Calculated properties

| Crystal | Space group | Theory | Reflectance (450 nm) [%] | Reflectance (550 nm) [%] | Reflectance (633 nm) [%] | Reflectance (650 nm) [%] |
|---|---|---|---|---|---|---|
| Ba2RhZnN | P21/m | r2SCAN+rVV10 | 41 | 39 | 40 | 41 |